Task: estimate the DFT (r2SCAN) result for the (100) surface plane of sodium nickelate (NaNiO₂) [#59] (film thickness 8.4 Å).
Answer: vacuum work function 4.19 eV

Q: What does MS-B86bl give for the (010) surface of Ta5Sn [Cmmm] (6.8 Å film)?
A: The vacuum work function is 4.89 eV.

Task: estimate the EAM (force field) result for TiPtCo₂ intermetallic [#11].
Answer: volume 13.4 Å^3/atom

Q: What does DFT (r2SCAN) give for F_N (next to 2 Hf, 3 Nb and 1 Zr) in hafnium zirconium niobium nitride (HfZrNb₂N₄) [#12] (12.5% F-doped)?
A: The lattice parameter b is 3.204 angstrom, the length of lattice vector c is 5.584 angstrom, the mean distance between the dopant and its 6 nearest neighbours is 2.475 angstrom and the lattice volume change on a per-atom basis is 2.729 %.

Q: What does RPA@r²SCAN give for V₄Ni₂Pd intermetallic [#65]?
A: The ΔH_f is -0.14 eV atom⁻¹.

Q: What does DFT (r2SCAN) give for Sc_Pt⁰ in Sc₅PtPd₂ intermetallic [#69] (32-atom supercell)?
A: The DOS near E_F (about ±0.4 eV) is 1.036 states/eV per atom.

Q: What does DFT (PBEsol) give for Cl substituting for S (site 1 of 3) in Li3PS4 [Pmn21] (1 in 16) (remark: doubtful)?
A: The calculated widest band gap in the vicinity of the Fermi level is 1.069 eV.

Task: estimate the TPSS result for InGaS3 [Cc].
Answer: median optical transition energy E_med 5.705 eV

Task: estimate the DFT (r2SCAN) result for Ga_Zn in lanthanum iridium zinc germanide (La₂Ir₄ZnGe₃) [#115] (1-in-4 replacement).
Answer: DOS near E_F (about ±0.4 eV) 0.515 states/eV per atom

Q: What does MACE-MPA-0 (machine-learned potential) give for O1 S1 Sn1 [#74] (remark: doubtful: the cell and its end members may not have kept one structure)?
A: The ΔE_mix vs. Fd3̄m SnS₂ and Fd3̄m SnO₂ is 87.14 meV atom⁻¹.

Task: estimate the SOGGA result for the (112̄0) surface plane of rubidium lithium tin fluoride (RbLiSnF₆) [#149] (film thickness 10.8 Å).
Answer: ionisation energy 6.60 eV

Task: estimate the TASK result for cesium iron bromide (Cs₃FeBr₅) [#140].
Answer: maximum local spin moment 3.515 μB

Q: What does PET-OMat-S (machine-learned potential) give for a neutral Fe-on-Mg antisite in MgRuFeP2 [I-4m2] (25-atom cell, from the pure elements)?
A: The formation enthalpy is 1.99 eV.

Q: What does MGGAC give for Sb_Y in hexagonal yttrium disilicide (1-in-8 replacement)?
A: The DOS near E_F (about ±0.4 eV) is 0.516 states/eV per atom.

Q: What does DFT (r2SCAN) give for YPd₂Ga intermetallic [#62]?
A: The volume is 18.2 Å^3/atom.

Q: What does DFT (PBEsol) give for CaMgY2O8 [Cm]?
A: The ΔH_f is -2.38 eV atom⁻¹.